Computed values

WMoSe$_{4}$ (P$\bar{6}$m2), substitutional Sb on the W site, 1 out of 4 / rev-vdW-DF2 / lattice parameter a 3.397 Å / unit-cell edge length c 12.87 Å / doped-site bond distance d$_{avg}$, averaged over the 6 nearest neighbours 2.697 Å / ΔV/V (per-atom volumes) 4.155 %
MgHfO$_{3}$ (R3c) / r2SCAN / ρ$_{calc}$ 7.407 g/cm³ / lattice parameter a 5.245 Å / unit-cell edge length c 14.16 Å / average distance from Mg to its 3 nearest neighbors 2.043 Å